First-principles data

| formula | case | theory | remark | result |
|---|---|---|---|---|
| H-terminated Ge(111) (one H per surface Ge atom) | etch step (*Ge)SiF3 + HF(g) + H2O(g) → *GeH + H2O(g) + SiF4(g) (HF breaking the last Si-Ge back bond, with H2O as the proton's relay), computational cell spanning 1.25 nm² in the surface plane | HSE06-D3(BJ)//r²SCAN+rVV10 | not checked against measurements | ΔE_ads of the co-adsorbed reactant pair (negative if favorable) -0.75 eV |
| amorphous SiO2 with 1.4 free OH per nm² | etch step (*O)SiF3 + HF(g) + NH3(g) → *OH + NH3(g) + SiF4(g) (HF breaking the last Si-O back bond, with NH3 as the proton's relay; once the site has reacted with 2 HF), at the Si that starts bonded to F at 1.56, F at 1.57, F at 1.58 and O at 1.59 Å, whose 1.59 Å bond breaks, 1.45 nm² cell | rev-vdW-DF2//r²SCAN+rVV10 | not checked against measurements; one patch of a glass that a learned potential made; one site of one small amorphous model; the surface is metastable, as it has a lower form | ΔE_ads of the co-adsorbed reactant pair (negative if favorable) -1.24 eV; energy of the separated products relative to the separated reactants -0.06 eV; rxn energy (sep. reactants → sep. products, best site found) -0.15 eV; relative energy of the adsorbed product state (separated reactants = 0) -1.15 eV; combined desorption energy of the two volatile products 1.09 eV |
| β-Si3N4(0001) with 6.0 NH2 and 6.0 NH per nm² | etch step (*N)2(*NH)Si(NH2) + HF(g) + MeOH(g) → (*N)2(*NH)SiF + CH3OH(g) + NH3(g) (HF replacing NH2, with MeOH as the proton's relay), 1.50 nm² cell | HSE06-D3(BJ)//r²SCAN+rVV10 | not checked against measurements; a proton is already shared or passed in the adsorbed state; other bonds change too | pre-reaction coadsorption energy of both molecules, negative when bound -1.38 eV |